zinc-blende ZnS (F-43m), -1% biaxial strain in the (111) plane by Stillinger-Weber (force field) → energy relative to the unstrained cell 1.400 meV/atom, mean in-plane stress, positive in tension -1.175 GPa
Al1 Bi2 Fe1 O6 (R-3), biaxially strained by +2% in the (0001) plane by r²SCAN → computed band gap 1.34 eV
Al1 Cu2 In1 O4 (P-3m1), fixed Cu2GaAlO4 cell by LDA (VWN) → computed band gap 0.94 eV
B2 AuCd (Pm-3m) by PET-MAD-S 1.6 (machine-learned potential) (remark: without LO-TO splitting) → top optical phonon 113 cm⁻¹
Al2 As3 In2 N1 (Pm), uniaxial strain ∥ [100]: +2.4% by SevenNet-0 (machine-learned potential) → volume 21.7 Å³ per atom
In2 Li1 Rh1 (Fm-3m) by GGA-PBE → volume 17.4 Å³ per atom
3C-Ag by LDA → density of states within about 0.2 eV of the Fermi level 0.264 states/eV per atom, mean Fermi velocity 14.19 10⁵ m/s
Al3 As5 Ga2 (I-4m2), biaxially strained by +1.6% in the (001) plane by HSEsol → computed band gap 1.47 eV
Co2 Ni1 Pt1 (P3m1) by revTPSS → net moment 1.14 μB per atom
Cd1 Nb1 Sb2 (P3m1) by GGA-PBE → density of states within about 0.2 eV of the Fermi level 0.934 states/eV per atom, mean Fermi velocity 2.400 10⁵ m/s
Mn1 S3 Si1, 2D sheet by PET-OMat-S (machine-learned potential) (remark: doubtful: it includes the strain energy of another functional's geometry) → energy of formation -0.44 eV per atom
orthorhombic tridymite (SiO2) (C2221) by GGA-PBE → energy of formation -2.81 eV per atom [experimental value: SiO2 (phase not stated): formation enthalpy -910.7 kJ/mol (298 K)]